First-principles data

We ran PBEsol+D3(BJ) on a (110) slab of HgO₂Rb₂ (space group I4/mmm) (11.6 Å film) and found that its theoretical smallest valence-to-conduction band gap at the same k-point is 2.119 eV.

We ran WC on Mg₆PdRh₂ (space group P-3m1) (remark: doubtful: it includes the strain energy of another functional's geometry) and found that its enthalpy of formation is -0.4 eV per atom.

When a neutral Rh vacancy (9-fold site) in HfRhSn (space group P-62c) (36-atom cell) is calculated with GGA-PBEsol, the density of states N(E) averaged over approximately E_F ± 0.4 eV is 0.416 states/eV per atom.

We ran HSE12s on a Mn-on-Zn substitution in OZn (space group F-43m) (1 in 27) and found that its theoretical ε(lowest unoccupied) − ε(highest occupied) is 2.307 eV, its net spin magnetic moment per cell is 5 μB and its highest spin magnetic moment among all atomic sites is 4.298 μB.

When a (100) slab of CoGaMn (space group I4mm) (4.4 Å film) is calculated with HSE12, the density of states N(E) averaged over approximately E_F ± 0.2 eV is 0.207 states/eV per atom, the spin polarisation in the vicinity of the Fermi level is 63.39 % and the highest spin magnetic moment among all atomic sites is 4.230 μB.

When a Mn-on-Ru substitution in BaGe₂NiRu (space group I-4m2) (1 in 5) is calculated with MACE-MPA-0 (machine-learned potential), the energy of substitution is 0.7 eV.

When a Fe-on-Ge substitution in Ga₂GeO₅ (space group Pnnm) (1 in 4) is calculated with r²SCAN, the net spin magnetic moment per cell is 4 μB and the highest spin magnetic moment among all atomic sites is 3.078 μB.

When AcFeH₆Na (space group P3m1) is calculated with HSE, the theoretical maximum gap around the Fermi energy is 2.939 eV and the theoretical ε(lowest unoccupied) − ε(highest occupied) is 2.939 eV.

When a Zn-on-Co substitution in AlCo₂Fe (space group Fm-3m) (1 in 16) is calculated with GGA-PBEsol (remark: doubtful), the net spin magnetic moment per cell is 38.49 μB.

We ran WC on a neutral Ru vacancy (next to 4 Al and 4 Nb) in Al₃Nb₂Ru₆Ti (space group I4/mmm) (24-atom cell, from the pure elements) (remark: doubtful: it includes the strain energy of another functional's geometry) and found that its E_f is 2.3 eV.

When GdMn₂Si₂ (space group I4/mmm) is calculated with SOGGA (remark: doubtful: it includes the strain energy of another functional's geometry), the enthalpy of formation is -0.7 eV per atom.

We ran r²SCAN on As₄Ca₃Cu₄F₄Pb (space group I4mm) and found that its density of states N(E) averaged over approximately E_F ± 0.4 eV is 0.381 states/eV per atom.

When a neutral Al vacancy (next to 12 Al, 1 La and 1 Rh) in LaRhAl11 (space group P-1) (26-atom cell) is calculated with HSE, the density of states N(E) averaged over approximately E_F ± 0.4 eV is 0.315 states/eV per atom.

When a neutral Ir vacancy (next to 10 Ir and 2 V) in VIr7 (space group Fm-3m) (32-atom cell, Ir-rich) is calculated with HSE (remark: doubtful: it includes the strain energy of another functional's geometry), the E_f is 2.9 eV.

When a (001) slab of Ca₂MgO₃ (space group Immm) (9.8 Å film) is calculated with LDA, the theoretical smallest valence-to-conduction band gap at the same k-point is 2.199 eV.

When a (010) slab of Co₂Ge₃RhSc₃ (space group Amm2) (22.1 Å film) is calculated with r2SCAN+rVV10, the workfunction is 3.8 eV.

When a Sn-on-vanadium substitution in Cr3Si-type GeV₃ (1 in 24) is calculated with GGA-PBEsol, the energy of substitution is 1.1 eV.

We ran r2SCAN+SOC on Ta5Pt (space group Cmmm) and found that its density of states N(E) averaged over approximately E_F ± 0.2 eV is 0.726 states/eV per atom.

We ran GGA-PBEsol on a neutral Mg vacancy in Mg2Pt6B (space group Fm-3m) (36-atom cell, from the pure elements) and found that its E_f is 3.7 eV.

When a (001) slab of GeIrTi (space group Pnma) (3.7 Å film) is calculated with r²SCAN, the specific surface energy is 1.8 J m-2.

When a 2D sheet of I₂O₂Sr₂Zn is calculated with HSE, the valence band maximum below the vacuum level is 6.2 eV.

We ran MGGAC on a neutral In-on-Pb antisite (site 2 of 2) in InLiO₆Pb₂ (space group R3) (30-atom cell) and found that its net spin magnetic moment per cell is 0.931 μB and its highest spin magnetic moment among all atomic sites is 0.114 μB.

When an Al-on-Ga substitution in Ga₃Mg₂Ru (space group R-3m) (1 in 12) is calculated with LDA (remark: doubtful: it includes the strain energy of another functional's geometry), the energy of substitution is -0.1 eV.

We ran PBEsol+DMFT on I₄MgV (space group P2/m) and found that its max. long-lived d moment (PM state) is 3.020 μB and its largest instantaneous d-electron local moment is 3.109 μB.

We ran r²SCAN on a (010) slab of NiSc₆Zn₅ (space group Cmmm) (20.8 Å film) and found that its specific surface energy is 1.5 J m-2.

We ran GGA-PBEsol on an Ag-on-Mn substitution (next to 12 Ni) in CoMn₂Ni₅ (space group P4/mmm) (1 in 8) and found that its density of states N(E) averaged over approximately E_F ± 0.4 eV is 1.377 states/eV per atom, its spin polarisation in the vicinity of the Fermi level is 14.59 %, its net spin magnetic moment per cell is 31.53 μB and its highest spin magnetic moment among all atomic sites is 3.001 μB.

We ran r²SCAN on Ag₃AlZn₃ (space group P6₃/m) and found that its density of states N(E) averaged over approximately E_F ± 0.4 eV is 0.225 states/eV per atom.

We ran vdW-DF3-opt1 on a Sn-on-Bi substitution (next to 6 Te) in Bi₄GeSTe₆ (space group P-3m1) (1 in 12) and found that its theoretical maximum gap around the Fermi energy is 0.353 eV and its theoretical ε(lowest unoccupied) − ε(highest occupied) is 0.000 eV.

When CaMgAg5 (space group I-4m2) is calculated with r2SCAN+D3(BJ)-ATM+SOC, the volume is 19 Å³ per atom.

When Pt₃S₈Sn (space group P-3m1) is calculated with rVV10, the bulk modulus B_0 is 48 GPa.

When Gd substituting for Ti (6-fold site) in Ti3C2Si (space group P63/mmc) (1 in 24) is calculated with GGA-PBEsol, the density of states N(E) averaged over approximately E_F ± 0.4 eV is 0.301 states/eV per atom, the spin polarisation in the vicinity of the Fermi level is -0.79 %, the net spin magnetic moment per cell is 6.852 μB and the highest spin magnetic moment among all atomic sites is 6.765 μB.

We ran LDA on a Ta substitutional in bcc Fe (space group Im-3m) (12.5% Ta) and found that its density of states N(E) averaged over approximately E_F ± 0.4 eV is 0.692 states/eV per atom, its spin polarisation in the vicinity of the Fermi level is 0.62 %, its net spin magnetic moment per cell is 14.43 μB and its highest spin magnetic moment among all atomic sites is 2.571 μB.